According to r2SCAN meta-GGA, the (001) surface of RbBSe3 (P21/c) (5.9 Å film) has an ionization potential (IP) of 4.85 eV.
At the HSE06 hybrid DFT level, a (112̄0)-oriented surface of trigonal GaAgCs₂Cl₆ (No. 164) (14.8-Å-thick slab) shows an ionization potential (IP) of 6.60 eV.
At the HSE06@PBE level, a nanosheet of monoclinic Pt₂HfSe₆ (No. 12) (1L) shows an ionization potential (IP) of 5.53 eV.
According to DFT-LDA, a nanosheet of rhombohedral ordered In₀.₅Ga₀.₅S (No. 160) (2-layer slab) (remark: doubtful) has an ionization potential (IP) of 6.43 eV.